ZrTiGeSi3 in C2, (100) surface, 8.7 Å film | r2SCAN | E_surf 1.51 J/m2
rock-salt titanium nitride(110) surface in Fm-3m, 5.9 Å thick film | PBEsol | E_surf 3.06 J/m2
RuPd2NiGe2 in P-4m2, (001) surface, 13.0 Å film | PBEsol (remark: doubtful: it includes the strain energy of another functional's geometry) | E_surf 1.38 J/m2
chalcopyrite-type copper indium telluride(110) surface, 8.7 Å thick film | CHGNet 0.3.0 (machine-learned potential) | E_surf 0.10 J/m2